| compound | space group | system | method | remark | result |
|---|---|---|---|---|---|
| CaLaPd4Ge2(11-20) slab | P-6m2 | 6.5-Å-thick slab | r2SCAN | - | density of states within about 0.2 eV of the Fermi energy 0.430 states/eV per atom |
| hexagonal ZrO | P-62m | - | r2SCAN-L | - | density of states within about 0.2 eV of the Fermi energy 0.032 states/eV per atom |
| HfNb5C4(100) slab | C2/m | 6.6-Å-thick slab | r2SCAN+SOC | doubtful | density of states within about 0.2 eV of the Fermi energy 0.853 states/eV per atom |
| Sr3Mg2Al4 | C2/m | - | r2SCAN | - | density of states within about 0.2 eV of the Fermi energy 0.515 states/eV per atom |
| Ti2AgAl3(11-20) slab | P3m1 | 4.4-Å-thick slab | HSE06 | - | density of states within about 0.2 eV of the Fermi energy 0.563 states/eV per atom |
| ZrInTe(100) slab | I4/mmm | 4.0-Å-thick slab | HSE12s | - | density of states within about 0.2 eV of the Fermi energy 0.908 states/eV per atom |
| Sc2BiSe | R-3m | - | vdW-DF3-opt1 | - | density of states within about 0.2 eV of the Fermi energy 0.547 states/eV per atom; average v_F 4.165 10⁵ m/s |
| CrRu2(100) slab | C2/m | 4.6-Å-thick slab | r2SCAN | - | density of states within about 0.2 eV of the Fermi energy 1.170 states/eV per atom |
| BaIrSnGe | P4/nmm | - | LDA | - | density of states within about 0.2 eV of the Fermi energy 0.419 states/eV per atom |
| In2Sb2Se3Te3 | P1 | - | HSE06+D3(BJ) | - | density of states within about 0.2 eV of the Fermi energy 0.175 states/eV per atom |
| Ca4IrCu(001) slab | C2/c | 5.3-Å-thick slab | r2SCAN+D3(BJ)-ATM+SOC | doubtful | density of states within about 0.2 eV of the Fermi energy 0.620 states/eV per atom |
| Fe8Pt(100) slab | I4/mmm | 4.3-Å-thick slab | vdW-DF2 | - | density of states within about 0.2 eV of the Fermi energy 1.281 states/eV per atom; spin polarization around the Fermi energy -48.79 %; maximum site-projected spin moment 2.802 μ_B |
| AgAuCuSn | - | (010) film, film thickness ~9 Å, plane indexed on the ordered lattice, Pd replacing the outermost Ag atoms | PBEsol | doubtful | density of states within about 0.2 eV of the Fermi energy 0.391 states/eV per atom |
| CoAu2Zn5 | - | (100) film, film thickness ~8 Å, plane indexed on the ordered lattice, Pt replacing the outermost Au atoms | PBEsol | - | density of states within about 0.2 eV of the Fermi energy 0.464 states/eV per atom |
| Pt4Cu3(100) slab | I4/mmm | 6.8-Å-thick slab | TM | - | density of states within about 0.2 eV of the Fermi energy 0.826 states/eV per atom |
| WPt3Ni | C2/c | - | BEEF-vdW | - | density of states within about 0.2 eV of the Fermi energy 0.836 states/eV per atom |
| TiAu | - | (100) film, about 14 Å thick, with Ag for the outermost Au | HSE06 | - | density of states within about 0.2 eV of the Fermi energy 0.462 states/eV per atom; spin polarization around the Fermi energy 2.14 %; maximum site-projected spin moment 1.289 μ_B |
| Zr2TiN(100) slab | Immm | 9.9-Å-thick slab | r2SCAN+SOC | - | density of states within about 0.2 eV of the Fermi energy 0.828 states/eV per atom |
| Hf2Ga2Al(100) slab | Fdd2 | 4.7-Å-thick slab | r2SCAN | - | density of states within about 0.2 eV of the Fermi energy 0.640 states/eV per atom |
| Ta2VRu5(100) slab | Pbam | 13.3-Å-thick slab | r2SCAN | - | density of states within about 0.2 eV of the Fermi energy 0.610 states/eV per atom |
| Hf3Si2(100) slab | P4/mbm | 7.0-Å-thick slab | HSE06 | - | density of states within about 0.2 eV of the Fermi energy 0.825 states/eV per atom |
| MgY3Ir3Zn2(010) slab | Amm2 | 6.1-Å-thick slab | PBEsol | - | density of states within about 0.2 eV of the Fermi energy 0.533 states/eV per atom |
| Au7Cu2(10-10) slab | P-62m | 20.0-Å-thick slab | HSE06 | - | density of states within about 0.2 eV of the Fermi energy 0.259 states/eV per atom |
| TaNb2 | - | (001) film, ≈10 Å thick, Nb → Ni substitution at the outermost Nb sites | PBEsol | - | density of states within about 0.2 eV of the Fermi energy 1.178 states/eV per atom |
| RhPt2Zn | R-3m | (11-20) surface, 9.6 Å film | r2SCAN+D3(BJ) | - | density of states within about 0.2 eV of the Fermi energy 0.866 states/eV per atom; spin polarization around the Fermi energy -11.31 %; maximum site-projected spin moment 1.198 μ_B |
| Ba5Mg4Ga(110) slab | P4/mmm | 8.8-Å-thick slab | PBEsol | - | density of states within about 0.2 eV of the Fermi energy 1.099 states/eV per atom |
| Ag7Cu2 | P-1 | - | r2SCAN | - | density of states within about 0.2 eV of the Fermi energy 0.245 states/eV per atom |
| Ta2WCu | P4/mmm | - | OFR2 | - | density of states within about 0.2 eV of the Fermi energy 0.877 states/eV per atom; average v_F 3.070 10⁵ m/s |
| RuZn2Si | P63/mmc | (10-10) surface, 10.3 Å film | HSE06 | doubtful | density of states within about 0.2 eV of the Fermi energy 0.340 states/eV per atom |
| HfTaSe2Te2 | P2/m | sheet, 2 layers | rVV10 | - | density of states within about 0.2 eV of the Fermi energy 0.492 states/eV per atom |
| Au2Ag3(10-11) slab | R-3m | 9.9-Å-thick slab | PBEsol | - | density of states within about 0.2 eV of the Fermi energy 0.309 states/eV per atom |
| Sc2NiAs | Amm2 | - | HSE06 | - | density of states within about 0.2 eV of the Fermi energy 0.363 states/eV per atom; average v_F 4.154 10⁵ m/s |